According to scalar-relativistic r2SCAN, an isolated As⁰–Mo⁰ atom pair (lowest electronic state obtained, classical binary collision, repulsive part of the potential only, energy in the centre-of-mass frame) (remark: not checked against measurements) has a σMT(E = 100 eV) of 4.51 Å², a σMT(E = 300 eV) of 2.80 Å², a σMT(E = 1000 eV) of 1.49 Å² and a σMT(E = 3000 eV) of 0.803 Å².

At the LAK on r2SCAN geometries level, an O atom (bonded to 2 Ga and 1 Zn; 2.86 Å from the defect) at an O vacancy holding two H (charge 0; as two H on metals; the missing O was bonded to 2 In and 1 Ga; nearest metals Ga at 1.8 Å, In at 2.3 Å, In at 2.4 Å, Ga at 3.2 Å and Ga at 3.4 Å) in amorphous InGaZnO4 of low density (5.24 g/cm³) (remark: such values missed their lab check; a learned potential made the glass) shows a nuclear quadrupole coupling constant C_Q of ¹⁷O of 4.90 MHz.

According to LAK on r2SCAN geometries, a Zn atom (bonded to 5 O at 1.89 to 2.22 Å) in amorphous multicomponent oxide with In, Ga and Zn cations in a mole ratio of 2:2:1 (pristine structure from quench run 6) (remark: such values missed their lab check; a learned potential made the glass; the sign means little, as η is near 1) has a QCC C_Q for Zn-67 of -31.7 MHz.

According to ωB97M-V//ωB97X-D3(BJ), gaseous MoCl5(OMe2) (name: pentachloro(dimethyl ether)molybdenum) (remark: not checked against measurements; far from the other functionals) has a vertical ionization potential of 9.10 eV, an adiabatic ionization energy of 8.93 eV, an electron affinity E(optimized neutral) − E(optimized anion) of 4.15 eV and a vertical detachment energy (VDE) of the anion of 4.31 eV.

According to optB88-vdW//rev-vdW-DF2, CH2C(CH2)N on the Si-terminated (111) surface of NiSi2 (remark: the same calculation in rev-vdW-DF2 missed its lab check) has an energy of formation from CH4(g), NH3(g) and H2(g) of 2.70 eV.

At the HSE06 level, the Σ3 [1-10] asymmetric tilt grain boundary joining the (11-1) and (-1-15) planes in rocksalt MgO (remark: not checked against measurements) shows a work of separation of 1.90 J/m2.

At the RPBE//rev-vdW-DF2 level, Mo(CH2CHCH2)Cp(CO)2 adsorbed on Mo(110) precovered with 1.7 (Cp) per nm² (lateral cell area: 1.75 nm²) (remark: the same calculation in rev-vdW-DF2 missed its lab check on clean surfaces; an adsorbed state may be short-lived) shows an adsorbate binding energy (negative = attractive) of -1.71 eV.

At the RPBE//rev-vdW-DF2 level, Ir(cyclo[C(CHCH3)CHCHCHCH]) adsorbed on Ir(111) (remark: the same calculation in rev-vdW-DF2 missed its lab check) shows a formation energy, ΔE_form, using solid Ir, CH4 gas and H2 gas as references of 8.58 eV.

According to RPBE//rev-vdW-DF2, the conversion of adsorbed CNC(CH3)NC and adsorbed oxygen into adsorbed CNC(CH2)NC and adsorbed OH on Ru(0001) (remark: not checked against measurements) has a reaction energy for separately adsorbed reactants and products of 1.36 eV.

According to rev-vdW-DF2, Rh(CH2CHCH2)2(CH2CHCH) adsorbed on RhAl(110) exposing both Al and Rh atoms has a shortest Rh–Al bond length between adsorbate and surface of 2.37 Å, a shortest bond from adsorbate Rh to surface Rh of 2.85 Å, a shortest C–Rh bond length between adsorbate and surface of 2.06 Å, a largest C-C bond length inside the adsorbate of 1.49 Å and a r_max(Rh–C), adsorbate-internal bonds of 2.39 Å.

At the transition-state theory on ωB97M-V//r2SCAN+rVV10 level, dimethylbis(methylcyclopentadienyl)hafnium adsorbed on a full inhibitor layer of acetic acid (bound by AcOH + OH* → C2H3O2* + H2O; 3.4 per nm²) on amorphous SiO2 film surface with an areal OH density of 4.1/nm² (1.45 nm² surface unit cell, gas-phase pressure of 10 Pa) (remark: not checked against measurements; one patch of a glass that a learned potential made; the slab has a lower form; with estimated vibrations) shows a log10 of the equilibrium fractional coverage by the intact molecule at 250 °C, ignoring reactions of -5.9.

At the HSE06 level, the Fe_i–Al_Si center in diamond cubic elemental silicon (charge 0, spin 3/2, about Cs symmetry, nucleus: Si with 3 Si at 2.35 to 2.36 Å, 1 Al at 2.49 Å and 1 Fe at 2.68 Å, 2.68 Å from the atom with the most spin) shows a ∫(ρ↑ − ρ↓) dV over the atom's Voronoi cell of 0.024 electrons, a s-orbital spin population in the atom's PAW sphere of 0.003 electrons and a p contribution to the site's PAW-sphere spin magnetisation of 0.010 electrons.

According to LAK on r2SCAN geometries, a Zn atom (bonded to 4 O; 3.50 Å from the defect) at an O vacancy holding one H (charge +1; as H on metal; the missing O was bonded to 1 Ga and 3 Zn; nearest metals Zn at 1.7 Å, Zn at 1.8 Å, Zn at 2.6 Å, Ga at 3.2 Å and Ga at 3.2 Å) in amorphous Ga-Zn oxide (Ga:Zn = 1:1) (remark: such values missed their lab check; a learned potential made the glass; includes a lasting rearrangement of the glass) has a QCC C_Q for Zn-67 of 20.8 MHz.

According to r2SCAN+rVV10, the reaction Mo(cht)(CO)3 → Mo(cht)(CO)2* + CO (Mo(cht)(CO)3 = tricarbonyl(cycloheptatriene)molybdenum) at a full inhibitor layer of acetylacetone (enol) (bound by Hacac + NH2* → C5H7O2* + NH3; 3.4 per nm²), less one molecule per cell, on a-Si3N4 with 4.3 NH2/nm² and 4.3 NH/nm² (slab cell with a surface area of 1.16 nm²) (remark: not checked against measurements; its edge-sharing tetrahedra may be unusually reactive; one patch of a glass that a learned potential made; the separated products may be too high; the slab has a lower form) has a net reaction energy with reactants and products at infinite separation of 1.88 eV.

At the transition-state theory on r2SCAN+rVV10 (no better than guessing on published processes) level, the initial uptake of tricarbonyl(trimethylenemethane)ruthenium after the inhibitor 1-hexyne (100 Pa; a full layer wherever it stays) on clean TiN(100) versus amorphous SiO2 with a surface OH density of 4.1 per nm² (precursor gas at 10 Pa) (remark: this method missed its lab check on sticking probabilities; first steps on ideal surfaces, not a film's selectivity; one patch of a glass that a learned potential made; the limits are for a further step that takes 1 s or no time; the reference surface relaxed to a lower form; the slab has a lower form; this approach missed its lab check on selectivity; uptake on TiN(100) is rough) shows a lower limit of log10 of the uptake rate on TiN(100) over that on SiO2 at 250 °C of -21.7, a lower limit of log10 of the uptake rate on TiN(100) over that on SiO2 at 350 °C of -20.1, a log10 of the TiN(100)/SiO2 uptake rate ratio, upper limit, at 250 °C of -18.6 and a log10 of the TiN(100)/SiO2 uptake rate ratio, upper limit, at 350 °C of -13.7.

At the PBEsol level, the polar Pca2₁ phase of ZrO2 with 6.25 cat.% Sc and 6.25 cat.% Nb (fully relaxed at zero stress, one Zr28Sc2Nb2O64 special quasirandom structure, uniform switching path that exchanges the polar and spacer layers) (remark: the same calculation in r2SCAN+rVV10 missed its lab check; another path to the same state is lower; real films switch at far lower fields) shows an ideal coercive field from the steepest point of the switching energy profile, forward of 15.0 MV/cm and an intrinsic switching field from the maximum slope of the energy path, backward of 14.3 MV/cm.